Computed values

Q: What does Stillinger-Weber (force field) give for HgZnTe2 [P63mc]?
A: The Voigt–Reuss–Hill shear modulus is 17.08 GPa, the E_VRH is 45.81 GPa, the C11 is 77.62 GPa, the C12 is 38.71 GPa, the C13 is 32.90 GPa and the C33 is 69.34 GPa.

Q: What does PBE give for Ge3Si13 [Cm] (+2% uniaxial strain along [100])?
A: The hole effective mass (harmonic mean over directions) is 0.182 m₀, the elastic strain energy is 4.374 meV per atom and the stress along the uniaxial loading direction (positive for tension) is 3.274 GPa.

Q: What does LDA give for YScInN3 [P3m1]?
A: The theoretical bandgap is 0.87 eV.

Task: estimate the PET-OMat-S (machine-learned potential) result for Hf₂Dy₂O₇ pyrochlore (+1% uniaxial strain along [110]).
Answer: atomic volume 13.2 Å³ per atom